Relaxed structures from a DFT study of these cases:
- an O vacancy with added H near the interface of monoclinic HfO2(001) on amorphous SiO2
- an O vacancy near the interface of monoclinic HfO2(001) on amorphous SiO2

They can include metastable forms and reference structures, such as a clean host or a free molecule. Learned potentials proposed many of the starting structures, and made any amorphous part.

A periodic cell (HHf50O177Si39, charge +2, net moment 1 μB), relaxed in r2SCAN:
267
Lattice="11.4649 0 0 0.1224 11.5557 0 0 0 26.6217" pbc="T T T"
O 0.545 4.077 0.042
O 10.482 1.844 0.095
O 2.899 8.629 0.118
O 7.946 8.857 0.133
O 3.445 11.309 0.093
O 1.168 6.732 0.194
O 6.121 4.144 0.276
O 2.78 2.286 0.496
O 0.6 9.313 0.52
O 7.457 0.259 0.609
O 9.677 5.283 0.575
Hf 5.684 11.407 0.657
O 5.468 6.995 0.783
Hf 3.554 6.768 0.965
Hf 10.005 9.022 0.979
Hf 0.777 2.235 1.207
Hf 7.732 4.507 1.207
Hf 4.708 3.177 1.349
Hf 9.12 0.8 1.392
Hf 0.143 5.585 1.578
Hf 2.411 10.099 1.557
Hf 6.828 8.002 1.683
O 1.194 0.318 1.783
O 8.293 2.703 1.793
O 3.603 4.88 1.755
O 5.844 9.737 1.889
O 10.645 7.364 2.014
O 5.47 1.453 2.342
O 10.128 10.702 2.404
O 0.915 3.774 2.536
O 7.755 6.17 2.457
O 3.295 8.361 2.589
O 10.809 1.756 2.729
O 8.619 8.678 2.738
O 6.29 4.04 2.801
O 1.695 6.283 2.814
O 3.849 10.969 2.798
O 3.538 2.845 3.231
O 8.138 0.569 3.286
O 10.35 5.131 3.253
O 1.237 9.736 3.275
O 5.902 7.593 3.513
Hf 0.204 0.003 3.641
Hf 7.131 2.305 3.658
Hf 2.625 4.615 3.68
Hf 9.501 6.973 3.707
Hf 4.836 9.353 3.749
Hf 3.969 1.055 4.022
Hf 10.856 3.356 4.135
Hf 1.773 7.937 4.122
Hf 8.665 10.314 4.094
Hf 6.322 5.691 4.153
O 1.931 0.779 4.419
O 8.846 3.049 4.494
O 4.321 5.409 4.466
O 6.657 10.04 4.465
O 11.228 7.559 4.583
O 5.861 1.315 5.032
O 1.303 3.633 5.096
O 8.216 5.929 5.116
O 10.545 10.548 5.064
O 3.646 8.243 5.173
O 11.132 1.464 5.324
O 6.583 3.778 5.369
O 2.056 6.08 5.407
O 8.949 8.39 5.396
O 4.371 10.716 5.37
O 3.588 2.034 5.916
O 1.363 8.99 5.925
O 10.492 4.381 5.965
O 8.278 11.3 5.951
O 5.959 6.583 6.068
Hf 1.581 1.736 6.261
Hf 8.471 4.058 6.315
Hf 10.852 8.637 6.336
Hf 6.28 10.961 6.294
Hf 3.929 6.359 6.355
Hf 9.902 0.424 6.706
Hf 5.314 2.739 6.696
Hf 3.107 9.648 6.742
Hf 0.768 5.077 6.75
Hf 7.694 7.358 6.779
O 8.958 2.233 7.131
O 4.329 4.508 7.108
O 6.71 9.133 7.122
O 2.145 11.448 7.069
O 11.321 6.878 7.254
O 6.205 1.045 7.669
O 1.634 3.371 7.702
O 10.875 10.282 7.682
O 8.577 5.662 7.766
O 4.005 7.955 7.782
O 0.094 1.302 7.908
O 7.005 3.633 7.965
O 2.434 5.931 8.023
O 4.773 10.512 7.971
O 9.347 8.208 8.082
O 1.982 9.28 8.517
O 8.849 0.094 8.585
O 4.271 2.412 8.571
O 11.142 4.737 8.614
O 6.679 7.06 8.696
Hf 1.068 11.097 8.849
Hf 7.88 1.875 8.882
Hf 3.305 4.201 8.924
Hf 10.237 6.528 9.05
Hf 5.665 8.814 8.959
Hf 4.689 0.573 9.297
Hf 0.118 2.907 9.306
Hf 7.106 5.211 9.375
Hf 2.514 7.541 9.42
Hf 9.376 9.838 9.396
O 2.686 0.196 9.721
O 5.092 4.929 9.758
O 7.383 9.569 9.77
O 9.607 2.459 9.865
O 0.521 7.117 9.988
O 6.585 0.817 10.265
O 1.99 3.13 10.284
O 11.266 10.109 10.297
O 0.394 1.021 10.425
O 8.957 5.431 10.4
O 4.409 7.732 10.396
O 7.311 3.305 10.511
O 2.81 5.558 10.593
O 5.096 10.191 10.597
O 9.704 7.96 10.812
O 4.297 1.516 11.127
O 2.135 8.822 11.114
O 11.223 3.87 11.234
O 9.003 10.857 11.279
Hf 2.263 1.3 11.44
Hf 4.73 5.885 11.543
O 6.725 6.125 11.474
Hf 9.179 3.661 11.559
Hf 7.028 10.454 11.648
Hf 0.185 8.247 11.711
Hf 10.637 0.134 11.786
Hf 6.12 2.183 11.786
Hf 1.511 4.579 11.991
Hf 3.841 9.366 11.996
Hf 8.414 7.029 12.281
O 5.042 3.881 12.353
O 7.443 8.732 12.416
O 2.769 11.065 12.49
O 1.513 6.805 12.551
O 9.638 1.72 12.765
O 2.553 2.917 12.808
O 7.202 0.672 12.884
O 0.773 0.817 12.917
O 11.53 10.088 12.868
O 7.608 3.087 13.033
O 9.327 5.033 13.044
O 4.089 7.55 12.969
O 5.332 10.582 13.131
O 3.306 5.248 13.197
O 10.524 7.148 13.209
Si 3.997 3.28 13.481
Si 1.428 10.872 13.54
O 4.823 1.732 13.6
Si 8.247 1.718 13.631
Si 2.779 6.742 13.569
O 0.443 4.786 13.655
Si 10.576 5.621 13.912
O 2.128 9.265 13.904
H 9.504 11.007 14.023
Si 4.984 0.191 14.25
O 8.067 6.944 14.338
O 4.011 3.679 15.002
O 2.425 7.074 15.117
O 3.792 11.399 15.08
O 1.296 11.287 15.151
O 8.227 1.66 15.252
O 6.12 0.25 15.389
Si 1.819 8.564 15.357
O 10.309 5.4 15.529
O 9.029 9.209 15.483
Si 8.227 7.775 15.646
O 0.213 8.529 15.61
Si 2.606 11.042 16.094
Si 6.912 1.381 16.22
O 6.047 2.742 16.412
Si 10.343 8.89 16.399
Si 4.656 3.58 16.459
O 2.556 9.449 16.487
O 6.994 7.706 16.628
O 9.572 7.371 16.833
O 4.873 5.114 16.89
Si 10.443 5.89 17.045
O 3.509 2.879 17.335
O 2.664 0.324 17.425
O 0.406 6.489 17.463
O 10.546 9.922 17.571
O 7.239 0.789 17.684
O 4.677 7.688 17.655
O 6.38 9.914 17.786
Si 6.155 8.328 17.87
Si 4.324 6.132 18.014
Si 2.926 1.694 18.24
O 9.977 4.899 18.248
O 2.76 5.95 18.278
Si 7.103 11.073 18.677
O 1.475 2.09 18.791
Si 1.309 6.323 18.816
Si 10.194 10.531 19.056
O 10.851 0.376 19.189
O 8.585 10.645 19.203
O 6.681 7.839 19.325
O 4.031 1.459 19.365
O 5.112 5.727 19.351
O 1.289 7.712 19.608
Si 10.671 4.426 19.718
O 0.662 5.141 19.703
Si 0.334 1.548 19.8
O 10.822 2.834 19.937
O 6.072 11.316 19.897
O 10.791 9.451 20.093
Si 6.215 6.543 20.188
O 7.486 5.601 20.408
O 1.891 10.107 20.444
Si 4.843 0.755 20.56
Si 0.794 8.912 20.553
O 9.835 4.918 21.003
O 1.114 0.987 21.128
O 5.772 1.835 21.302
O 3.675 0.075 21.491
Si 2.199 11.273 21.549
Si 8.36 5.036 21.643
O 5.514 6.91 21.603
O 5.223 4.271 21.954
O 7.73 3.594 22.109
O 0.669 8.442 22.091
Si 6.206 3.026 22.287
Si 5.04 5.738 22.623
O 8.33 6.136 22.845
O 1.725 10.656 22.995
O 3.539 5.87 23.129
Si 0.799 9.354 23.425
O 5.982 2.414 23.779
O 5.993 5.778 23.931
O 10.808 9.805 23.94
Si 7.377 6.555 24.107
O 10.121 0.688 24.319
O 1.675 4.718 24.338
O 7.105 8.123 24.316
O 11.249 2.969 24.402
O 8.299 10.369 24.485
O 3.491 1.39 24.561
Si 3.197 5.167 24.561
O 1.394 8.444 24.614
Si 4.773 2.393 24.838
O 10.658 5.469 24.77
Si 9.822 10.745 24.793
O 4.104 3.854 24.874
Si 0.316 4.352 25.057
Si 11.083 1.599 25.197
Si 7.284 9.402 25.308
O 8.102 5.99 25.455
O 1.11 1.046 25.681
O 3.458 6.174 25.741
O 5.949 10.194 25.707
Si 9.681 6.196 25.824
Si 2.747 1.07 25.967
O 10.126 7.713 26.015
Si 1.4 8.22 26.206
O 5.209 1.81 26.313
O 9.986 10.758 26.414

A periodic cell (HHf50O177Si39, charge +2, net moment 1 μB), relaxed in r2SCAN:
267
Lattice="11.4649 0 0 0.1224 11.5557 0 0 0 26.6217" pbc="T T T"
O 0.537 4.083 0.039
O 10.488 1.817 0.117
O 1.201 6.731 0.103
O 2.946 8.623 0.122
O 7.963 8.809 0.11
O 3.455 11.325 0.079
O 6.188 4.149 0.304
O 2.799 2.295 0.536
O 9.665 5.289 0.514
O 0.638 9.286 0.498
O 7.474 0.238 0.622
O 5.406 7.009 0.745
Hf 5.701 11.399 0.679
Hf 10.019 9.004 0.982
Hf 0.789 2.215 1.214
Hf 7.791 4.468 1.244
Hf 3.533 6.811 1.15
Hf 9.139 0.766 1.413
Hf 4.76 3.176 1.385
Hf 0.117 5.538 1.595
Hf 2.438 10.116 1.561
Hf 6.828 7.966 1.657
O 1.209 0.302 1.776
O 8.333 2.666 1.823
O 3.672 4.886 1.782
O 5.884 9.717 1.897
O 10.693 7.34 2.004
O 5.498 1.438 2.363
O 7.764 6.159 2.445
O 10.156 10.669 2.414
O 0.931 3.772 2.535
O 3.318 8.359 2.601
O 10.84 1.735 2.74
O 1.744 6.284 2.748
O 8.633 8.647 2.721
O 6.327 4.009 2.826
O 3.888 10.957 2.788
O 3.573 2.845 3.246
O 10.341 5.098 3.21
O 8.162 0.539 3.297
O 1.268 9.728 3.269
O 5.895 7.562 3.478
Hf 7.168 2.282 3.693
Hf 2.65 4.602 3.697
Hf 9.513 6.966 3.714
Hf 0.353 11.549 3.663
Hf 4.884 9.353 3.767
Hf 4 1.048 4.042
Hf 1.782 7.934 4.146
Hf 8.697 10.289 4.111
Hf 10.882 3.329 4.161
Hf 6.346 5.674 4.17
O 1.961 0.774 4.411
O 8.879 3.024 4.516
O 4.343 5.396 4.472
O 6.69 10.006 4.482
O 11.249 7.537 4.577
O 5.893 1.306 5.047
O 1.331 3.625 5.09
O 8.246 5.926 5.102
O 10.576 10.541 5.065
O 3.672 8.245 5.17
O 11.164 1.459 5.327
O 6.622 3.776 5.386
O 2.08 6.077 5.386
O 8.98 8.383 5.387
O 4.409 10.718 5.368
O 3.621 2.031 5.919
O 10.521 4.393 5.949
O 1.386 8.978 5.92
O 8.307 11.296 5.947
O 5.984 6.593 6.056
Hf 1.614 1.732 6.278
Hf 8.502 4.054 6.345
Hf 6.312 10.958 6.32
Hf 3.953 6.361 6.368
Hf 10.874 8.63 6.359
Hf 9.928 0.417 6.73
Hf 5.347 2.737 6.722
Hf 0.793 5.079 6.768
Hf 7.717 7.359 6.798
Hf 3.139 9.646 6.756
O 4.375 4.517 7.111
O 6.752 9.138 7.137
O 2.175 11.441 7.053
O 9.011 2.242 7.158
O 11.354 6.879 7.257
O 6.244 1.039 7.681
O 1.665 3.369 7.69
O 10.91 10.277 7.673
O 8.601 5.666 7.756
O 4.041 7.952 7.782
O 0.129 1.296 7.902
O 7.045 3.626 7.981
O 2.466 5.931 8.014
O 4.806 10.51 7.97
O 9.376 8.207 8.078
O 2.015 9.279 8.505
O 8.874 0.084 8.584
O 4.311 2.42 8.569
O 11.169 4.737 8.606
O 6.71 7.062 8.696
Hf 7.923 1.875 8.919
Hf 3.352 4.215 8.939
Hf 1.105 11.097 8.858
Hf 5.698 8.821 8.988
Hf 10.264 6.537 9.082
Hf 4.731 0.577 9.316
Hf 0.147 2.91 9.313
Hf 7.147 5.215 9.402
Hf 2.549 7.547 9.445
Hf 9.4 9.825 9.429
O 2.728 0.217 9.697
O 5.134 4.929 9.782
O 7.406 9.572 9.795
O 9.65 2.407 9.914
O 0.557 7.118 9.988
O 6.625 0.833 10.285
O 2.028 3.154 10.257
O 11.294 10.13 10.276
O 0.45 1.031 10.403
O 9.014 5.383 10.361
O 4.452 7.745 10.403
O 7.353 3.314 10.525
O 2.863 5.582 10.589
O 5.12 10.214 10.605
O 9.739 7.967 10.804
O 4.338 1.552 11.115
O 2.169 8.845 11.095
O 11.268 3.855 11.227
O 9.037 10.871 11.292
Hf 2.304 1.334 11.429
O 6.778 6.139 11.489
Hf 9.224 3.684 11.586
Hf 4.777 5.906 11.575
Hf 0.198 8.269 11.719
Hf 7.054 10.487 11.679
Hf 10.665 0.189 11.768
Hf 6.153 2.211 11.813
Hf 1.548 4.606 11.986
Hf 3.859 9.391 12.022
O 5.086 3.92 12.392
Hf 8.404 7.064 12.446
O 1.544 6.83 12.525
O 7.471 8.784 12.464
O 2.803 11.107 12.455
O 9.668 1.689 12.842
O 2.597 2.949 12.784
O 11.565 10.136 12.822
O 7.233 0.702 12.912
O 0.81 0.863 12.884
O 7.656 3.116 13.04
O 4.108 7.565 12.971
O 9.406 5.043 13.052
O 5.351 10.627 13.132
O 3.333 5.274 13.216
O 10.544 7.183 13.213
Si 4.019 3.317 13.508
Si 1.462 10.911 13.508
O 4.862 1.776 13.595
O 0.496 4.818 13.622
Si 2.787 6.769 13.577
Si 8.265 1.752 13.68
Si 10.639 5.659 13.945
O 2.174 9.312 13.858
Si 5.011 0.234 14.258
O 8.013 6.883 14.387
O 3.963 3.656 15.043
H 10.259 10.758 15.014
O 2.387 7.127 15.099
O 1.326 11.339 15.106
O 3.802 11.477 15.063
O 8.207 1.723 15.296
Si 1.797 8.633 15.331
O 6.131 0.298 15.402
O 10.463 5.458 15.534
O 0.21 8.677 15.567
O 9.048 8.797 15.85
Si 8.122 7.469 15.882
Si 10.404 9.646 15.954
Si 2.619 11.093 16.071
Si 6.887 1.434 16.264
O 6.666 7.834 16.445
O 2.587 9.505 16.438
O 6.006 2.79 16.458
Si 4.604 3.62 16.514
O 4.763 5.168 16.924
O 8.736 6.487 17.037
Si 10.159 5.735 17.105
O 2.626 0.377 17.4
O 3.481 2.918 17.421
O 10.605 10.241 17.438
O 4.441 7.753 17.63
O 7.194 0.808 17.713
O 11.372 6.661 17.671
Si 5.95 8.362 17.782
O 6.229 9.953 17.831
O 2.455 6.005 17.989
Si 4.05 6.204 17.956
O 10.068 4.483 18.164
Si 2.888 1.703 18.279
Si 7.076 11.057 18.676
Si 1.083 6.377 18.757
O 1.443 2.071 18.866
Si 10.193 10.573 18.964
O 8.572 10.603 19.125
O 6.474 7.793 19.223
O 10.793 0.411 19.355
O 3.998 1.387 19.381
O 4.699 5.834 19.392
O 1.344 7.702 19.625
Si 10.654 4.341 19.702
O 0.589 5.167 19.714
Si 0.338 1.536 19.923
O 10.8 9.421 19.93
O 6.132 11.347 19.964
Si 5.957 6.546 20.111
O 10.886 2.829 20.208
O 7.191 5.536 20.305
O 1.879 10.113 20.444
Si 0.77 8.92 20.486
Si 4.839 0.729 20.579
O 9.653 4.961 20.815
O 1.171 0.98 21.218
O 5.673 1.87 21.347
O 3.708 0.009 21.527
Si 8.203 5.076 21.476
O 5.387 6.934 21.594
Si 2.229 11.241 21.566
O 5.078 4.293 22.036
O 0.594 8.475 22.041
O 7.626 3.654 22.064
Si 6.123 3.074 22.29
Si 4.975 5.788 22.654
O 8.231 6.213 22.66
O 1.752 10.624 23.015
O 3.51 5.954 23.282
Si 0.799 9.339 23.384
O 5.98 2.491 23.813
O 5.978 5.838 23.925
Si 7.38 6.606 23.988
O 10.829 9.759 23.985
O 10.151 0.648 24.33
O 1.678 4.544 24.313
O 7.099 8.166 24.261
O 11.144 2.963 24.424
O 8.311 10.382 24.509
O 3.503 1.486 24.589
Si 3.132 5.115 24.604
O 1.449 8.427 24.56
O 10.73 5.509 24.737
Si 9.842 10.716 24.807
Si 4.805 2.45 24.892
O 4.151 3.936 25.03
Si 0.288 4.316 25.046
Si 11.074 1.584 25.213
O 8.162 6.036 25.299
Si 7.288 9.4 25.296
O 1.127 1.099 25.695
O 5.96 10.186 25.732
Si 9.7 6.208 25.761
O 3.138 6.133 25.876
Si 2.766 1.107 25.982
O 10.186 7.706 26.019
Si 1.468 8.264 26.145
O 5.239 1.825 26.348
O 10.005 10.731 26.433

A periodic cell (HHf50O177Si39, charge +3), relaxed in r2SCAN:
267
Lattice="11.4649 0 0 0.1224 11.5557 0 0 0 26.6217" pbc="T T T"
O 10.503 1.831 0.109
O 0.533 4.088 0.056
O 2.887 8.638 0.13
O 7.948 8.823 0.121
O 3.474 11.329 0.091
O 1.151 6.752 0.183
O 6.171 4.136 0.275
O 2.803 2.292 0.522
O 9.648 5.297 0.528
O 0.585 9.323 0.491
O 7.459 0.272 0.625
Hf 5.661 11.401 0.705
O 5.411 6.97 0.822
Hf 9.998 9.004 0.996
Hf 3.488 6.78 1.075
Hf 0.793 2.233 1.217
Hf 7.777 4.487 1.239
Hf 9.163 0.78 1.412
Hf 4.724 3.177 1.382
Hf 0.123 5.568 1.587
Hf 2.417 10.111 1.566
Hf 6.824 7.971 1.679
O 1.203 0.315 1.781
O 8.307 2.671 1.789
O 3.625 4.866 1.767
O 5.869 9.719 1.892
O 10.654 7.355 2.015
O 5.489 1.434 2.35
O 10.145 10.678 2.413
O 0.923 3.774 2.546
O 7.76 6.157 2.461
O 3.306 8.365 2.599
O 10.817 1.743 2.731
O 8.615 8.66 2.735
O 6.309 4.015 2.809
O 1.736 6.284 2.77
O 3.882 10.965 2.778
O 3.57 2.841 3.243
O 10.338 5.113 3.228
O 8.156 0.553 3.29
O 1.251 9.732 3.271
O 5.912 7.582 3.509
Hf 0.219 0.001 3.663
Hf 7.15 2.288 3.69
Hf 2.638 4.606 3.699
Hf 9.507 6.969 3.726
Hf 4.86 9.35 3.765
Hf 3.985 1.044 4.046
Hf 1.783 7.933 4.144
Hf 8.681 10.3 4.114
Hf 10.873 3.345 4.155
Hf 6.337 5.677 4.174
O 1.951 0.774 4.414
O 8.863 3.037 4.499
O 4.336 5.405 4.465
O 6.674 10.026 4.477
O 11.244 7.546 4.581
O 5.882 1.31 5.043
O 1.323 3.628 5.095
O 8.236 5.927 5.118
O 10.564 10.546 5.066
O 3.666 8.245 5.176
O 11.153 1.463 5.323
O 6.609 3.777 5.379
O 2.072 6.078 5.394
O 8.969 8.387 5.395
O 4.392 10.719 5.368
O 3.61 2.03 5.92
O 1.381 8.983 5.926
O 10.51 4.388 5.957
O 8.295 11.3 5.951
O 5.976 6.587 6.067
Hf 1.601 1.737 6.277
Hf 8.491 4.059 6.341
Hf 6.3 10.957 6.318
Hf 3.946 6.363 6.368
Hf 10.868 8.634 6.357
Hf 9.92 0.421 6.725
Hf 5.338 2.736 6.718
Hf 0.785 5.08 6.768
Hf 7.711 7.358 6.803
Hf 3.131 9.649 6.759
O 8.994 2.241 7.15
O 4.362 4.514 7.108
O 6.74 9.136 7.138
O 2.163 11.443 7.056
O 11.345 6.88 7.259
O 6.234 1.04 7.681
O 1.655 3.371 7.695
O 10.901 10.281 7.678
O 8.596 5.662 7.771
O 4.032 7.952 7.788
O 0.117 1.302 7.902
O 7.032 3.629 7.978
O 2.459 5.93 8.018
O 4.797 10.51 7.972
O 9.37 8.209 8.081
O 2.009 9.281 8.519
O 8.869 0.09 8.588
O 4.301 2.418 8.567
O 11.16 4.739 8.615
O 6.703 7.062 8.705
Hf 7.913 1.878 8.913
Hf 3.347 4.21 8.933
Hf 1.095 11.102 8.856
Hf 5.687 8.818 8.989
Hf 10.259 6.537 9.078
Hf 4.725 0.576 9.313
Hf 0.139 2.91 9.313
Hf 7.137 5.213 9.406
Hf 2.544 7.541 9.44
Hf 9.398 9.832 9.423
O 2.72 0.217 9.695
O 5.124 4.926 9.784
O 7.404 9.57 9.796
O 9.64 2.426 9.908
O 0.549 7.119 9.991
O 6.623 0.827 10.287
O 2.021 3.153 10.26
O 11.294 10.119 10.283
O 0.437 1.029 10.405
O 9.003 5.409 10.399
O 4.443 7.743 10.41
O 7.348 3.315 10.525
O 2.854 5.581 10.592
O 5.118 10.211 10.608
O 9.726 7.973 10.803
O 4.335 1.552 11.113
O 2.165 8.826 11.108
O 11.264 3.854 11.241
O 9.038 10.864 11.297
Hf 2.301 1.325 11.426
O 6.765 6.13 11.487
Hf 9.22 3.677 11.59
Hf 4.769 5.897 11.582
Hf 0.189 8.281 11.711
Hf 7.054 10.49 11.674
Hf 10.667 0.182 11.78
Hf 6.151 2.207 11.813
Hf 1.563 4.595 11.966
Hf 3.87 9.383 12.033
O 5.079 3.909 12.404
Hf 8.418 7.046 12.382
O 7.466 8.759 12.439
O 2.808 11.097 12.449
O 1.542 6.842 12.537
O 9.668 1.689 12.84
O 2.593 2.941 12.779
O 0.108 10.13 12.83
O 7.234 0.7 12.911
O 0.818 0.855 12.885
O 7.658 3.115 13.038
O 4.113 7.557 12.981
O 9.401 5.038 13.08
O 5.364 10.61 13.133
O 3.321 5.271 13.217
O 10.541 7.185 13.196
Si 4.016 3.286 13.514
Si 1.474 10.906 13.515
O 4.858 1.754 13.592
O 0.506 4.853 13.609
Si 2.794 6.767 13.593
Si 8.266 1.749 13.683
Si 10.638 5.678 13.949
O 2.19 9.312 13.869
Si 5.019 0.216 14.264
O 8.029 6.901 14.358
O 3.933 3.62 15.047
H 10.265 10.77 15.008
O 2.387 7.125 15.111
O 1.336 11.342 15.109
O 3.813 11.439 15.061
O 8.209 1.723 15.297
Si 1.801 8.634 15.34
O 6.141 0.292 15.402
O 10.5 5.472 15.539
O 0.21 8.677 15.555
O 9.055 8.808 15.835
Si 8.134 7.48 15.866
Si 10.415 9.657 15.947
Si 2.626 11.091 16.079
Si 6.888 1.434 16.267
O 6.003 2.789 16.444
O 6.675 7.836 16.415
Si 4.6 3.618 16.51
O 2.576 9.505 16.457
O 4.758 5.178 16.874
O 8.754 6.49 17.009
Si 10.182 5.739 17.114
O 2.649 0.394 17.391
O 10.61 10.239 17.433
O 3.496 2.937 17.452
O 4.46 7.754 17.622
O 7.192 0.811 17.717
O 11.391 6.668 17.682
Si 5.97 8.357 17.767
O 6.253 9.946 17.816
Si 4.072 6.202 17.938
O 2.476 6.016 17.997
O 10.075 4.492 18.171
Si 2.909 1.706 18.293
Si 7.086 11.052 18.674
Si 1.105 6.373 18.77
O 1.466 2.058 18.889
Si 10.205 10.569 18.965
O 8.584 10.604 19.12
O 6.521 7.771 19.187
O 4.756 5.804 19.349
O 10.815 0.399 19.356
O 4.024 1.374 19.385
Si 10.675 4.333 19.709
O 0.616 5.145 19.704
O 1.351 7.687 19.654
Si 0.352 1.525 19.938
O 10.808 9.409 19.921
O 6.135 11.313 19.962
Si 6.006 6.524 20.078
O 10.895 2.817 20.205
O 7.243 5.522 20.291
Si 0.771 8.912 20.502
O 1.884 10.1 20.462
Si 4.856 0.71 20.585
O 9.695 4.963 20.833
O 1.173 0.963 21.239
O 5.716 1.839 21.342
O 3.718 0.002 21.535
Si 8.236 5.065 21.48
O 5.423 6.917 21.553
Si 2.24 11.226 21.584
O 5.131 4.273 21.995
O 7.668 3.635 22.059
O 0.568 8.482 22.058
Si 6.164 3.053 22.276
Si 4.992 5.769 22.603
O 8.241 6.201 22.669
O 1.772 10.602 23.036
O 3.516 5.917 23.196
Si 0.797 9.333 23.405
O 6.009 2.47 23.801
O 5.969 5.837 23.899
Si 7.372 6.594 23.984
O 10.836 9.795 24.008
O 10.138 0.684 24.336
O 7.098 8.159 24.271
O 11.215 2.983 24.419
O 1.706 4.645 24.369
O 8.308 10.381 24.498
O 3.536 1.444 24.591
Si 3.198 5.169 24.593
O 1.397 8.395 24.584
O 10.717 5.511 24.755
Si 9.832 10.748 24.8
Si 4.821 2.441 24.865
O 4.148 3.906 24.97
Si 0.318 4.35 25.061
Si 11.094 1.607 25.202
O 8.139 6.021 25.308
Si 7.293 9.398 25.294
O 1.134 1.079 25.683
O 5.981 10.215 25.738
O 3.353 6.177 25.816
Si 9.679 6.207 25.769
Si 2.767 1.096 25.974
O 10.133 7.719 26.016
Si 1.403 8.237 26.174
O 5.255 1.842 26.344
O 9.949 10.765 26.441
